When rock salt caesium chloride (Fm$\bar{3}$m) is calculated with PET-OMAD-S (machine-learned potential), the Hill shear modulus is 6.56 GPa, the Young's modulus E in the Hill approximation is 17.12 GPa, the elastic modulus C$_{11}$ is 33.13 GPa, the elastic modulus C$_{12}$ is 5.31 GPa, the elastic modulus C$_{44}$ is 3.76 GPa and the isotropic Poisson ratio (VRH) is 0.304. Experiment gives CsCl (CsCl type, Pm-3m) a Poisson's ratio of 0.266 (298 K, Hill average from single-crystal constants, ultrasonic pulse). Experiment gives CsCl (Pm-3m) a shear modulus of 10.1 GPa (298 K, Hill average of single-crystal elastic constants, ultrasonic). Experiment gives CsCl (cubic, Pm-3m) a Young's modulus of 25 GPa (293 K, polycrystal average from single-crystal data).
We ran r²SCAN on Ag$_2$YB$_2$C (I4/mmm) and found that its electronic DOS in a window of about ±0.2 eV centered on the Fermi energy is 0.244 states/eV per atom, its Hill shear modulus is 53.02 GPa, its Young's modulus E in the Hill approximation is 141.1 GPa, its elastic modulus C$_{11}$ is 204.3 GPa, its elastic modulus C$_{12}$ is 127.2 GPa and its elastic modulus C$_{13}$ is 83.17 GPa.